Computed values

With r2SCAN+rVV10, we obtain for spinel Lu$_{2}$MgSe$_{4}$ a net moment of 0.00 μB per atom.